First-principles data

amorphous Sb39Te61 by r2SCAN+rVV10 (remark: a learned potential made the glass) -> average Sb Born effective charge Z* 3.44 e, average Te Born effective charge Z* -2.22 e
a-(GeO2)0.73(SiO2)0.11(ZnO)0.1(TiO2)0.06 by r2SCAN+rVV10 (remark: a learned potential made the glass) -> average Ge Born effective charge Z* 3.36 e, average O Born effective charge Z* -1.73 e, average Si Born effective charge Z* 3.44 e, average Ti Born effective charge Z* 3.87 e, average Zn Born effective charge Z* 2.08 e
a-Ge21Te51Se28 (at.%) by r2SCAN+rVV10 (remark: a learned potential made the glass) -> average Ge Born effective charge Z* 2.38 e, average Se Born effective charge Z* -1.59 e, average Te Born effective charge Z* -0.10 e
a-Ge34Te42Se24 (at.%) by r2SCAN+rVV10 (remark: a learned potential made the glass) -> average Ge Born effective charge Z* 2.15 e, average Se Born effective charge Z* -1.68 e, average Te Born effective charge Z* -0.77 e
a-Si0.6La0.24Al0.16O0.57N0.82 by r2SCAN+rVV10 (remark: a learned potential made the glass) -> average Al Born effective charge Z* 2.70 e, average La Born effective charge Z* 4.05 e, average N Born effective charge Z* -2.51 e, average O Born effective charge Z* -2.16 e, average Si Born effective charge Z* 3.15 e
a-Si0.83B0.17O1.254N0.441 by r2SCAN+rVV10 (remark: a learned potential made the glass) -> average B Born effective charge Z* 2.18 e, average N Born effective charge Z* -2.01 e, average O Born effective charge Z* -1.71 e, average Si Born effective charge Z* 3.19 e
a-(B2O3)0.379(SiO2)0.621 by r2SCAN+rVV10 (remark: a learned potential made the glass; the cells have voids) -> average B Born effective charge Z* 2.24 e, average O Born effective charge Z* -1.55 e, average Si Born effective charge Z* 3.24 e
a-Si0.92Zr0.08O0.225N1.183 by r2SCAN+rVV10 (remark: a learned potential made the glass) -> average N Born effective charge Z* -2.48 e, average O Born effective charge Z* -2.09 e, average Si Born effective charge Z* 3.30 e, average Zr Born effective charge Z* 4.43 e